[SCAN] Pd2Rb3CsH8 (space group P-4): calculated energy band gap = 3.29 eV
[DFT-HSE06] AgOF (space group C2/m), (010)-oriented surface, d_slab = 7.2 Å (remark: doubtful: the cell's symmetry or starting geometry may have kept it from a lower structure): calculated energy band gap = 0.74 eV